[HSE06 on r²SCAN geometries] hexagonal SiC (P6₃mc, hexagonal), Ta dopant on the Si sublattice at the C core of the 90° Shockley partial on the basal plane, 4H polytype, Burgers vector 1/3⟨1-100⟩, line along ⟨11-20⟩, glide plane (0001), core structure: glide set, with the double-period reconstruction, one defect per 12.3 Å of line (remark: the same calculation in r2SCAN missed its lab check in Si): binding energy to the dislocation (positive if they attract, Fermi level at mid-gap, charge -1 at the core and +1 in the bulk) = 0.91 eV, binding energy to the dislocation (positive if they attract, charge +1) = 0.89 eV